First-principles data

* RhRb₄O₄ (#12): hybrid DFT (HSE06) (remark: doubtful) harmonic mean of the directional hole effective masses 5.160 m0
* cubic perovskite HgCsF₃, (111) biaxial strain, ε = -2.4%: DFT-LDA (remark: doubtful) harmonic mean of the directional hole effective masses 0.736 m0
* AlGaTa2O8 (Cm): DFT (r2SCAN) (remark: doubtful) harmonic mean of the directional hole effective masses 2.868 m0
* ordered Cs₀.₅K₀.₅NaTe (#99): DFT (r2SCAN) harmonic mean of the directional hole effective masses 1.036 m0